Computed values

[r2SCAN+rVV10 with HSE06 band edges] F-43m GaP(110) on Cmcm TlI(001): band offset VBM(film) − VBM(substrate) = 0.69 eV
[DFT-r2SCAN] Ru contact on ZnSe(110): specific interfacial energy = 1.84 J/m^2
[r2SCAN+rVV10 with HSE06 band edges] Y₂Si₂O₇(110) contacted by WSi₂(001) (remark: this method failed a lab check: a barrier's change between two metals on one substrate): Φ_Bn = 1.59 eV, Φ_Bp = 5.03 eV
[r2SCAN+rVV10] YSe(100) on top of Bi₄Te₃(101̄1) (remark: this method failed a lab check: work of separation): ideal work of separation = 1.03 J/m^2
[DFT-r2SCAN] Sm on InAlP2(110): specific interfacial energy = -2.54 J/m^2
[r2SCAN+rVV10 with HSE06 band edges] monolayer MoSe2 on Ru(0001) (remark: this method failed a lab check: a barrier's change between two contacts, against spectra): Φ_Bn = 0.816 eV, Φ_Bp = 0.989 eV
[r2SCAN+rVV10] WN(0001) on top of Cd(0001): ideal work of separation = 3.46 J/m^2, d_min (film–substrate) = 2.95 Å, Φ(film) − Φ(substrate) = 1.31 eV
[r2SCAN+rVV10] NiSi₂(110) on top of BaWO₄(001) (remark: this method failed a lab check: work of separation): ideal work of separation = 0.50 J/m^2
[HSE06 + SOC] In₀.₀₆₂₅Al₀.₃₁₂₅Ga₀.₆₂₅N/AlGaN (Al content 12.5%) heterostructure, strained to GaN (0001): band offset CBM(second layer) − CBM(first layer) = -0.037 eV, computed E_g(first layer) = 3.471 eV, computed E_g(second layer) = 3.466 eV
[r2SCAN+rVV10] P63/mmc Hf(0001) on Fm-3m Th(111): ideal work of separation = 2.95 J/m^2, d_min (film–substrate) = 3.03 Å, Φ(film) − Φ(substrate) = 1.09 eV
[DFT-r2SCAN] LaSi₂ contact on Ge(110): specific interfacial energy = 0.13 J/m^2
[r2SCAN+rVV10 with HSE06 band edges] RhTe₂/ML ZrSe₃ contact (remark: this method failed a lab check: a barrier's change between two contacts, against spectra): Φ_Bn = 0.545 eV, Φ_Bp = 0.679 eV
[r2SCAN+rVV10] AlSb (F-43m): computed band-gap energy with spin-orbit effects included = 1.24 eV [experiment: band gap 1.6 eV (300 K)]
[r2SCAN with hybrid band edges] GaN/amorphous Nb₀.₈Zr₀.₂O₂.₄ interface (remark: a learned potential made the glass; this method failed a lab check: barrier for electrons): band offset CBM(insulator) − CBM(semiconductor) = 0.879 eV
[r2SCAN+rVV10] NbRu(101) on top of Cu₂HgSiTe₄(001) (remark: this method failed a lab check: work of separation): ideal work of separation = 2.20 J/m^2
[r2SCAN+rVV10 with HSE06 band edges] I-42d AgInS2(110) on Pnma GeS(100): band offset VBM(film) − VBM(substrate) = -0.59 eV, band offset CBM(film) − CBM(substrate) = -0.82 eV